First-principles data

the gas-phase reaction RhCp(CO)(PH3) → RhCp(PH3) + CO
functional: a collision-limit estimate on ωB97M-V//PBE0-D3(BJ)
remark: not checked against measurements; unsure, as CCSD(T) disagrees; a species has a lower, rearranged form
upper bound on log10(k∞/s⁻¹) at 200 °C: -5.3
upper bound on log10(k∞/s⁻¹) at 300 °C: -1.1
upper bound on log10(k∞/s⁻¹) at 400 °C: 1.8

near-surface O out-diffusion in Rh(111), oxygen at 1.8 atoms/nm², resurfacing from the most favorable site at most 2.15 Å deep to the most favorable surface site
functional: BEEF-vdW + harmonic transition-state theory on rescaled rev-vdW-DF2 geometries and vibrations
log₁₀ rate constant (s⁻¹) at 200 °C: 9.0
log₁₀ rate constant (s⁻¹) at 300 °C: 9.7
log₁₀ rate constant (s⁻¹) at 400 °C: 10.3

the reaction MoO(OH)* → Mo(OH)* + O* on Mo/N-terminated β-Mo2N(001)
functional: optB88-vdW//rev-vdW-DF2
remark: this method puts whole depositions too far uphill
reaction energy E_rxn, non-interacting separate adsorbates: 1.41 eV

mixed H/F-terminated Si(111), made from the one-H-per-top-Si-atom surface by replacing 5.2 H per nm² with F, cell area 1.15 nm²
functional: r²SCAN+rVV10
mean net atomic charge (Bader) of added F with 1 Si neighbours: -0.87 e
mean F-Si bond distance for added F coordinated to 1 Si: 1.609 Å

V_O near the interface of SiO₂ on Si₀.₇₅Ge₀.₂₅(001), Si₀.₇₅Ge₀.₂₅ lattice-matched in plane to Si, 0.1 Å into the amorphous SiO2 from interface 1, total charge 0, reaction: Si-Si + HF → Si-F + H-Si
functional: RPBE
remark: one path at one site in one model; not checked against measurements
initial-state energy relative to the isolated neutral site and gas-phase HF: 0.45 eV
E_TS − E(site⁰) − E(HF, gas): 2.07 eV
final-state energy, E_FS, with the bare neutral site and HF in the gas phase as the energy zero: -0.35 eV

Si0.5Ge0.5(100)-(2×1), with one H on each dimer atom, then modified (H replaced by F: 0.8 per nm²), recoil ejection of F from the surface, F atom 0.06 Å below the topmost atom, with 1 F-Si bond to the surface, 6.773 eV recoil along the outward surface normal, 1.22 nm² cell, 0 K, single trajectory
functional: r²SCAN molecular dynamics
atomic-sphere magnetic moment of the F at t = 6.77 fs: 0.00 μ_B
atomic-sphere magnetic moment of the F at t = 14.83 fs: 0.00 μ_B
atomic-sphere magnetic moment of the F at t = 23.83 fs: 0.00 μ_B
atomic-sphere magnetic moment of the F at t = 35.83 fs: 0.42 μ_B
atomic-sphere magnetic moment of the F at t = 49.33 fs: 0.47 μ_B
atomic-sphere magnetic moment of the F at t = 64.33 fs: 0.51 μ_B

gas-phase dissociative ionization e⁻ + MoCp(OMe) → MoCp + OCH3⁺ (rearranged) + 2 e⁻
functional: ωB97M-V//ωB97X-D3(BJ)
remark: not checked against measurements
E_th (thermochemical, 0 K): 12.02 eV

α-quartz SiO2(0001) with 9.7 F per nm², etch step (*O)2SiF2 + CF2(g) → (*O)SiF2-CF2-*O (CF2 inserting into the Si-O back bond), 1.44 nm² cell
functional: r²SCAN+rVV10
final-state length of the newly formed Si–C bond: 1.90 Å
final-state length of the newly formed O–C bond: 1.36 Å

amorphous In-Ga-Zn-O (In:Ga:Zn = 5:1:6), In atom (neighbours O at 2.06, 2.10, 2.20 and 2.28 Å; H at 1.80 Å; nearest metal Zn at 2.97 Å; 1.8 Å from the defect) at an O vacancy holding one H (charge +1; as H on metal; the missing O was bonded to 2 In and 2 Zn; nearest metals Zn at 2.0 Å, In at 2.3 Å, Zn at 2.4 Å, In at 2.5 Å and Zn at 2.9 Å)
functional: r2SCAN
remark: such values missed their lab check, which had only other elements; a learned potential made the glass
QCC C_Q for In-115: -221 MHz
quadrupole asymmetry parameter η: 0.41

layer of F adatoms on the Si-terminated (101̄2) surface of NbSi₂, A = 1.53 nm²
functional: optB88-vdW//rev-vdW-DF2
remark: not checked against measurements; the surface itself rearranges
integral formation energy per adsorbate at 7.8 nm⁻², referred to gaseous F₂: -4.06 eV
integral formation energy per adsorbate at 9.8 nm⁻², referred to gaseous F₂: -4.03 eV
integral formation energy per adsorbate at 11.7 nm⁻², referred to gaseous F₂: -4.01 eV
integral formation energy per adsorbate at 13.7 nm⁻², referred to gaseous F₂: -4.00 eV

cyclo[C(CH₂CH₃)CH₂CH₂CHCH](ads) on Ru(0001)
functional: rev-vdW-DF2
remark: this method missed its lab check
E_form using CH₄ gas and H₂ gas as references: 4.43 eV

gaseous MoS3, name: molybdenum trisulfide
functional: ωB97M-V//ωB97X-D3(BJ)
negative-ion energy change on relaxing from the neutral's geometry: -0.40 eV

the aqueous cleavage of the Si-N bond of Si(NH2)2(OH)-N(SiH3)2 (a cluster model of silicon nitride) by F⁻, 3 further explicit waters, etchant at 1 mol/L, associative path
functional: r²SCAN-D4/SMD//B3LYP-D4
remark: this method missed its lab check
G(reactant complex) − G(separated reactants) at 25 °C: 7.8 kJ/mol
Gibbs energy of activation Δ‡G for TS1 measured from the isolated reactants (formation of the Si-F bond, 25 °C): 42.9 kJ/mol
free energy ΔG of the reaction intermediate referenced to infinitely separated reactants (adduct, 25 °C): 27.8 kJ/mol
free energy of the second transition state (Si–N bond breaking) relative to the isolated reactants at 25 °C: 74.4 kJ/mol
ΔG_PC relative to isolated reactants (T = 25 °C): -0.2 kJ/mol

gaseous MgCl(NHMe), name: chloro(methylamido)magnesium
functional: binary-encounter-Bethe (BEB) theory on Hartree-Fock orbitals with an ωB97M-V threshold
remark: not checked against measurements
Maxwellian EII rate coefficient at kT_e = 2 eV: 4.4e-16 m³/s
Maxwellian EII rate coefficient at kT_e = 3 eV: 3.1e-15 m³/s
Maxwellian EII rate coefficient at kT_e = 5 eV: 1.8e-14 m³/s
Maxwellian EII rate coefficient at kT_e = 10 eV: 8.6e-14 m³/s

fivefold site of ScF₃(100), reaction Sc* + F* + SiCl4(g) → ScCl* + SiFCl3(g) at a top Sc atom (originally bonded to 5 F), cell area 1.62 nm²
functional: ωB97M-V//r²SCAN+rVV10
remark: not checked against measurements
reaction energy of the ligand's uptake: -0.54 eV

gaseous FeCl, name: iron monochloride
functional: ωB97M-V//ωB97X-D3(BJ)
remark: the quartet is spin-contaminated, so the true gap may differ much; a ground state's spin is unsure
electronic energy of the quartet relative to the sextet: -0.14 eV

gas-phase reaction GeF4(NCMe) → GeF4 + MeCN, NCMe: acetonitrile
functional: r²SCAN-D4//PBE0-D3(BJ)
remark: not checked against measurements
BDE at 298 K: 31.2 kJ/mol

ZnInGaO₄ [R3m], Cr in an interstitial position
functional: r2SCAN
d_min(Cr–O), q = +3: 2.00 Å

gas-phase ligand-exchange reaction TaF₅ + BCl₃ → TaClF₄ + BCl₂F
functional: ωB97M-V//ωB97X-D3(BJ)
Eckart tunnelling correction κ for the highest-energy TS at 100 °C: 1
Eckart tunnelling correction κ for the highest-energy TS at 200 °C: 1
Eckart tunnelling correction κ for the highest-energy TS at 300 °C: 1
Eckart tunnelling correction κ for the highest-energy TS at 400 °C: 1

gaseous BCl(OH2)⁻, doublet, anion of: aquachloroboron
functional: ωB97X-D3(BJ)
remark: the ion is at best metastable
zero-point energy correction: 0.664 eV
lowest harmonic frequency: 43 cm-1
highest vibrational frequency in the harmonic approximation: 3891 cm-1

conversion of adsorbed CH₂C(O)CHC(CH₂)O and adsorbed oxygen into adsorbed CH₂C(O)CHC(CH)O and adsorbed OH on Co(0001)
functional: rev-vdW-DF2
remark: not checked against measurements
reaction energy E_rxn, non-interacting separate adsorbates: 0.52 eV

hydroxylated wurtzite ZnO(10-10), with 3.0 terminal OH, 3.0 bridging OH and 3.0 H2O per nm², reaction O-H* + TiCl4 → O-TiCl3* + HCl (first ligand exchange), 1.34 nm² cell
functional: transition-state theory on HSE06-D3(BJ)//r²SCAN+rVV10
remark: r2SCAN+rVV10 missed its lab check on barriers; a lower path may exist; other bonds change too
common logarithm of the rate constant in s⁻¹ for the adsorbed reactant to cross the barrier at 100 °C: 2.0
common logarithm of the rate constant in s⁻¹ for the adsorbed reactant to cross the barrier at 200 °C: 4.3
common logarithm of the rate constant in s⁻¹ for the adsorbed reactant to cross the barrier at 300 °C: 5.9
common logarithm of the rate constant in s⁻¹ for the adsorbed reactant to cross the barrier at 400 °C: 6.9

F-43m 3C-SiC with As impurities filling 3.12% of the C sites (N_As = 1.5×10²¹ cm⁻³), non-SOC calculation, ordered array of neutral impurities, host at its undoped r2SCAN lattice constants
functional: HSE06 on r²SCAN geometries
remark: not checked against measurements
shift of the lowest VBM sublevel (doped − undoped): -0.809 eV
spectral weight of the lowest VBM-derived level: 8 %
valence band edge shift due to doping (second split component from the bottom): 0.061 eV
VBM spectral weight (second split component from the bottom): 90 %

amorphous Si₃N₄ at surface coverages of 4.3 nm⁻² for NH₂ and 4.3 nm⁻² for NH, band of the bend of NH bonded to two Si (the 3rd highest in wavenumber of 3 such; one mode per cell), simulation cell of 1.2 nm²
functional: r²SCAN+rVV10
remark: not checked against measurements; one small patch, and a learned potential made the glass
infrared intensity I_⊥ (per cell, field perpendicular to the surface plane): 1.2 km/mol

coherent epitaxial Mo film on Ir(111), θ = 1 ML
functional: r²SCAN+rVV10
work function Φ: 5.42 eV
minimum first-layer–substrate Ir distance: 2.65 Å
net atomic charge from Bader analysis, per first-layer atom: 0.34 e
magnitude of the topmost atomic layer's Hirshfeld magnetic moment per atom (spin only): 0.00 μ_B
ε_d − E_F (top layer): -0.18 eV

amorphous In-Zn oxide (In:Zn = 1:2), In atom (bonded to 6 O; 2.98 Å from the defect) at interstitial H (charge -1; as a hydroxyl; nearest metals Zn at 2.4 Å, In at 2.4 Å, In at 2.8 Å, Zn at 3.0 Å and In at 3.0 Å)
functional: HSE06 on r²SCAN geometries
remark: such values missed their lab check, which had only other elements; a learned potential made the glass; it may ionize in a larger cell; metals trap two of the electrons, and in HSE06 such forms are almost never as stable as charge +1
QCC C_Q for In-115: 286 MHz

SiH(NMe2)3 adsorbed on bare bixbyite Y2O3(111), molecular adsorption, coverage 0.52 nm⁻²
functional: r²SCAN+rVV10
remark: not checked against measurements; at best metastable, as a reacted form is lower in r2SCAN+rVV10
energy of adsorption, negative when adsorption is favorable: -1.67 eV

fluorinated monoclinic HfO2(001), with 7.6 bridging F per nm², etch step *HfF2 + *O + HF(g) + HF(g) → *HfF2-F + *O-H + HF(g) (HF splitting its H-F bond over HfF2 and O, with a second HF as the proton's relay), cell area 1.06 nm²
functional: r²SCAN+rVV10
remark: not checked against measurements; no saddle was found; the barrier from the intact adsorbed state is unknown; the surface is metastable, as it has a lower form
reaction barrier with respect to the path's starting point: 0.00 eV
overall barrier including desorption (largest rise from any state to a later one): 0.62 eV

H-containing amorphous SiBCN (8 at.% H, simulated as Si₂₈B₂₄N₅₄C₈H₁₀), reaction B-N + H2 → B-H + H-N of one molecule with one B-N bond, at one 1.4 Å bond picked as typical, with the attacked B bonded to 2 N and 1 C, and the leaving N to 1 H, 1 B and 1 Si at angles of 120° and 123° to the bond
functional: r²SCAN+rVV10
remark: the glass is a bond-switching model; this glass's gap and easiest reactions may be those of defects
zero-point energy correction to the pre-reaction complex energy (relative to the free gas and the empty glass): 0.06 eV

the reaction Cu(hfac)2* → Cu(hfac)* + hfac* on Al-terminated θ-CuAl2(001) precovered with 2.7 C2H5 per nm², 1.83 nm² cell, hfac: hexafluoroacetylacetonate
functional: harmonic transition-state theory on r²SCAN+rVV10//rev-vdW-DF2
remark: the same calculation in rev-vdW-DF2 missed its lab check on clean surfaces' barriers; the surface itself rearranges; it may split as it lands; DFT didn't follow the whole path; may be too fast, as any rise to the separated fragments isn't counted
decadic logarithm of the forward rate coefficient in s⁻¹ at 200 °C: 7.8
decadic logarithm of the forward rate coefficient in s⁻¹ at 300 °C: 8.7
decadic logarithm of the forward rate coefficient in s⁻¹ at 400 °C: 9.3

dissociative attachment process e + NbF₄Cl → Cl + NbF₄⁻ in the gas phase
functional: ωB97M-V//ωB97X-D3(BJ)
remark: not checked against measurements
E_th (thermochemical, 0 K): 1.87 eV

porous carbon-doped oxide (SiCOH) with a methyl-to-silicon ratio of 2:3 (Si₂₇C₁₈O₄₅H₅₄ supercell), one Ar atom
functional: r²SCAN on r²SCAN+rVV10 geometries
remark: not checked against measurements; the glass is a bond-switching model; in some cells the top is approximate, as no saddle converged
permeation energy barrier ΔE_perm (top of the easiest pathway through the glass, with the free gas as zero), median value for 5 cells: -0.02 eV
median diffusion barrier over 5 cells (highest point on the lowest-barrier path through the glass, relative to the lowest-energy site): 0.03 eV